B₄PN₃ (Cm, No. 8)
functional: MACE-MPA-0 (machine-learned potential)
bulk modulus B0: 242 GPa

HgFeAl₄S₈ (F4̄3m, No. 216), neutral sulfur vacancy (VS) (next to 3 Al and 1 Hg), 28-atom supercell, elemental reference states
functional: MACE-MPA-0 (machine-learned potential)
E_form: 1.39 eV